{"compound": "CoSnSb2", "space_group": "R3m", "method": "PBEsol", "E_f [eV/atom]": 0.4}
{"compound": "hexagonal GaP", "system": "+1.5% equibiaxial strain in (0001)", "method": "r2SCAN", "hole conductivity effective mass (directional harmonic mean) [m_e]": 0.285, "elastic strain energy [meV per atom]": 5.865, "mean in-plane stress σ∥ (positive = tensile) [GPa]": 3.010, "experimental value": "unstrained GaP (F-43m): hole mass 0.5 m_e (298 K)"}
{"compound": "Y2GeSiO7", "space_group": "Cm", "method": "PBE", "computed smallest direct gap [eV]": 4.410}
{"compound": "Pt₅S₄", "space_group": "No. 14", "method": "PET-OMAD-S (machine-learned potential)", "remark": "without LO-TO splitting", "highest Γ-point phonon frequency [cm^-1]": 379}
{"compound": "CoRu₇", "space_group": "No. 38", "method": "PBEsol", "longest center-to-vertex distance in the Ru coordination polyhedron [Å]": 2.702}
{"compound": "Ti₂ZrSr₃O₉", "space_group": "No. 123", "method": "rigid-ion Morse (force field)", "remark": "without LO-TO splitting", "highest Γ-point phonon frequency [cm^-1]": 1021}
{"compound": "CuCo₃WTa", "space_group": "No. 160", "system": "+0.5% equibiaxial strain in (0001)", "method": "PBE", "average DOS within approximately ±0.2 eV of the Fermi level [states/eV per atom]": 1.284, "elastic strain energy [meV per atom]": 0.916, "mean in-plane stress σ∥ (positive = tensile) [GPa]": 2.318}
{"compound": "InBSb₂", "space_group": "No. 156", "system": "-0.8% equibiaxial strain in (112̄0)", "method": "PBEsol", "average Fermi velocity [10⁵ m/s]": 4.670, "elastic strain energy [meV per atom]": 0.923, "mean in-plane stress σ∥ (positive = tensile) [GPa]": -0.716}
{"compound": "Zr₂CN", "space_group": "No. 123", "method": "PBE", "average DOS within approximately ±0.4 eV of the Fermi level [states/eV per atom]": 0.256, "arithmetic mean of the Voigt and Reuss shear moduli [GPa]": 173.9, "E_Hill [GPa]": 419.4, "elastic stiffness c11 [GPa]": 462.4, "elastic stiffness c12 [GPa]": 143.6, "elastic stiffness c13 [GPa]": 105.6}
{"compound": "AlGaInP₃", "space_group": "No. 156", "method": "RPBE", "volume [Å^3/atom]": 23}
{"compound": "La2AuZn", "space_group": "P4/mmm", "method": "PET-OMat-S (machine-learned potential)", "volume [Å^3/atom]": 27}
{"compound": "MoWO₆", "system": "free-standing 2D crystal, in-plane uniaxial ε = -2%, ⊥ shortest lattice translation", "method": "PBEsol", "hole conductivity effective mass (directional harmonic mean) [m_e]": 1.179}